Simulation summary

formula; space group; system; theory; electronic density of states near the Fermi level (within about 0.2 eV) [states/eV per atom]
GeMg2; P-62m; (10-10) surface plane, 18.5 Å film; PBEsol; 0.247